{"compound": "bixbyite indium(III) oxide", "system": "In-site Mg (Mg(In)), In site with O coordination number 6 and average bond distance 2.19 Å, supercell moment 1 μB for charge 0, 0 μB for charge -1, metastable atomic arrangement for charge -1", "method": "HSE06", "remark": "the same atoms are lower as another defect; such values missed their lab check", "effective phonon frequency ħΩ for charge state 0 in the 0/-1 configuration coordinate diagram [meV]": 30, "Franck–Condon relaxation energy in charge state -1 after a vertical transition from charge state 0 [eV]": 1.42, "S (q = -1, from the q = 0 geometry)": 33, "effective phonon frequency ħΩ for charge state -1 in the 0/-1 configuration coordinate diagram [meV]": 41}
{"compound": "hexagonal La2O3", "space_group": "P-3m1", "system": "Cr on La's site, net spin 1 μB at charge +4 and 0 μB at charge +3", "method": "HSE06", "remark": "an unsure charge correction; such values missed their lab check", "effective phonon frequency ħΩ for charge state +4 in the +4/+3 configuration coordinate diagram [meV]": 22, "Franck–Condon relaxation energy in charge state +3 after a vertical transition from charge state +4 [eV]": 1.11, "S (q = +3, from the q = +4 geometry)": 37, "effective phonon frequency ħΩ for charge state +3 in the +4/+3 configuration coordinate diagram [meV]": 25, "FWHM at 0 K of the luminescence from electron capture by a centre of charge +4 [eV]": 0.45}
{"compound": "magnesia", "space_group": "Fm-3m", "system": "O-site C (C(O)), total spin moment of 2 μB in the 0 charge state and 1 μB in the -1 charge state", "method": "DD-r2SCAN", "remark": "such values missed their lab check", "effective phonon frequency ħΩ for charge state 0 in the 0/-1 configuration coordinate diagram [meV]": 59, "Franck–Condon relaxation energy in charge state -1 after a vertical transition from charge state 0 [eV]": 1.28, "S (q = -1, from the q = 0 geometry)": 19, "effective phonon frequency ħΩ for charge state -1 in the 0/-1 configuration coordinate diagram [meV]": 61, "FWHM at 0 K of the luminescence from electron capture by a centre of charge 0 [eV]": 0.70}
{"compound": "monoclinic ZrO2", "space_group": "P21/c", "system": "Ag on Zr's site, net spin 1 μB at charge +2 and 0 μB at charge +1, in a metastable form at charge +1", "method": "DD-r2SCAN", "remark": "the same atoms are lower as another defect; such values missed their lab check", "effective phonon frequency ħΩ for charge state +2 in the +2/+1 configuration coordinate diagram [meV]": 35, "Franck–Condon relaxation energy in charge state +1 after a vertical transition from charge state +2 [eV]": 1.21, "S (q = +1, from the q = +2 geometry)": 28, "effective phonon frequency ħΩ for charge state +1 in the +2/+1 configuration coordinate diagram [meV]": 38, "FWHM at 0 K of the luminescence from electron capture by a centre of charge +2 [eV]": 0.56}